First-principles data

| compound | system | theory | remark | quadrupole interaction constant C_Q of the ⁷¹Ga nucleus [MHz] | asymmetry parameter η of the electric field gradient tensor |
|---|---|---|---|---|---|
| low-density amorphous structure of InGaZnO<sub>4</sub> at 5.24 grams per cubic centimetre | Ga atom (with a share of the trapped electrons; neighbours O at 1.86, 1.88 and 1.88 Å; nearest metal In at 2.70 Å; 3.15 Å from the defect) at interstitial H (charge -1; as a hydroxyl; nearest metals In at 2.4 Å, In at 2.5 Å, Zn at 2.6 Å, Zn at 2.8 Å and Ga at 3.1 Å) | LAK on r2SCAN geometries | such values missed their lab check; a learned potential made the glass; metals trap two of the electrons, and in HSE06 such forms are almost never as stable as charge +1; includes a lasting rearrangement of the glass | 12.8 | 0.48 |